BaAgPO4 (space group P21/c) / r²SCAN / density: 5.37 g/cc / ΔE vs. competing phases: 21 meV/atom / E$_{coh}$: 5.21 eV/atom
cubic BeAl$_{2}$O$_{4}$ (space group Fd$\bar{3}$m) / r²SCAN / density: 3.71 g/cc / ΔE vs. competing phases: 50 meV/atom / E$_{coh}$: 6.37 eV/atom [observed: BeAl2O4 (olivine, Pnma): density = 3.69 g/cm³ (single crystal)]
tetragonal Pb$_{2}$NiF$_{6}$ (space group P4$_{2}$/ncm) / r2SCAN+U+rVV10 / density: 8.01 g/cc / ΔE vs. competing phases: -17 meV/atom
monoclinic KLa$_{5}$C$_{2}$Cl$_{10}$ (space group P2$_{1}$/c) / r2SCAN+rVV10 / density: 3.89 g/cc / ΔE vs. competing phases: -7 meV/atom / E$_{coh}$: 5.17 eV/atom
trigonal LiPbGaF$_{6}$ (space group P$\bar{3}$1c) / r²SCAN / density: 5.43 g/cc / ΔE vs. competing phases: -1 meV/atom / E$_{coh}$: 4.27 eV/atom
ZnTe (space group F-43m) / r2SCAN+rVV10 / density: 5.67 g/cc / ΔE vs. competing phases: -365 meV/atom / E$_{coh}$: 2.61 eV/atom [observed: density = 5.636 g/cm³ (300 K), cohesive energy = 2.25 eV per atom (298 K)]
monoclinic Pd$_{2}$GaSb (space group P2$_{1}$/c) / r²SCAN / density: 9.38 g/cc / ΔE vs. competing phases: 33 meV/atom / E$_{coh}$: 3.91 eV/atom / total density of states (TDOS) at E$_{F}$: 0.29 per eV per atom
hexagonal Ir$_{2}$PtSn$_{3}$ (space group P6$_{3}$/mcm) / r²SCAN / density: 13.13 g/cc / ΔE vs. competing phases: -2 meV/atom / E$_{coh}$: 5.34 eV/atom / total density of states (TDOS) at E$_{F}$: 0.38 per eV per atom